Formula & Space group & System & measured & Functional & Remark & Result \\
\hline
SrIrGa3 & I4mm, #107 & - & - & HSE06 & - & volume 20.6 Å³ per atom \\
Y3GaAl2N6 & P3m1 & - & - & HSE06 & - & calculated band gap 2.97 eV \\
Sn3TeS2Se3 & P3m1 & - & - & r2SCAN+D3(BJ) & - & lowest optical phonon at the zone centre (negative if imaginary) 16.89 cm⁻¹ \\
BaSr4N2O2 & C2/m, #12 & - & - & r2SCAN+D3(BJ) & - & formation energy -1.54 eV per atom \\
c-hafnium(IV) nitride & - & -1.5% uniaxial deformation along [110] & Hf3N4 (amorphous): static permittivity 30 (film, grown by atomic layer deposition) & PBEsol & doubtful & static dielectric constant 35.5 \\
Fe2CoPb & F-43m, #216 & - & - & HSE06 & doubtful: the run may have ended in a false, metastable or unconverged electronic or spin state; without LO-TO splitting & highest zone-center phonon 167 cm⁻¹ \\
Ta3Ni & Pm-3n, #223 & - & - & MACE-MPA-0 (machine-learned potential) & - & shear modulus (Hill average) 84.75 GPa; Young's modulus (Hill average) 218.5 GPa; elastic constant C11 327.3 GPa; elastic constant C12 95.35 GPa; elastic constant C44 68.56 GPa; highest zone-centre vibration of the computed cell 116.7 cm⁻¹ \\
ordered In0.5Al0.5Cl3 & C2, #5 & under biaxial strain of +0.5% in the (001) plane & - & rVV10 & - & energy relative to the unstrained cell 0.269 meV/atom; mean in-plane stress, positive in tension 0.347 GPa \\
TiWCoCu & Pmmm, #47 & +1% uniaxial deformation along [001] & - & OFR2 & - & calculated band gap 0.00 eV \\
CaCu3B2 & P6/mmm, #191 & - & - & PBEsol & - & volume 11.7 Å³ per atom \\
ZnCdSn2P3As & P1 & +2% biaxial strain in the (001) plane & - & MACE-MPA-0 (machine-learned potential) & - & volume 25.8 Å³ per atom \\
Al2B3N5 & I-4m2, #119 & under 2 GPa & - & r2SCAN+D4 & without LO-TO splitting & highest zone-center phonon 1150 cm⁻¹ \\